Computed values

With rMS-RPBEl, we obtain for orthorhombic Ta4NbW3Ir2 (No. 38) (remark: doubtful: it includes the strain energy of another functional's geometry) an E_mix (ref. Ta2W2Ir and Ta2Nb2Ir, both I4/mmm) of -22.41 meV per atom.